bare MgO(100), etch step CH3F(g) → CH3 (on 1 O) + F (on 1 Mg) (CH3F breaking its C-F bond), 1.41 nm² cell by r²SCAN+rVV10 → vibrational zero-point correction to ΔE‡ with respect to the pre-reaction adsorption complex -0.06 eV, ZPE correction to E_TS (referenced to the separated reactants) -0.03 eV, zero-point energy term in the adsorption energy of the pre-reaction complex 0.03 eV, zero-point term in the energy of reaction, referenced to the separated reactants 0.03 eV